Calculated properties

HSE run on Li3Ga5N6 (Cm) finished: ΔEf = -0.51 eV atom⁻¹
r²SCAN run on (H3O)LiSO4 (Pna2_1) finished: ΔEf = -1.45 eV atom⁻¹
r²SCAN run on Hf4Fe4Ge7 (I4/mmm) finished: ΔEf = -0.43 eV atom⁻¹
r²SCAN run on ordered Mg0.25Zn0.75O (P6_3mc) finished: ΔEf = -1.95 eV atom⁻¹